Simulation summary

crystal & space group & case & method & result \\
\hline
α-Li$_{2}$O & - & - & PBE+D3(BJ) & calculated direct band gap 5.737 eV \\
Au2CuSn & P3m1 & at 8 GPa & DFT (PBE) & density of states within about 0.4 eV of the Fermi energy 0.341 states/eV per atom \\
palmierite-type Sr$_{3}$V$_{2}$O$_{8}$ & - & - & DFT (PBEsol) & K$_{0}$ 90 GPa \\
Ca$_{2}$NCl & R-3m & -1% [0001] uniaxial strain & DFT (PBEsol) & static dielectric constant ε$_{0}$ 13.4 \\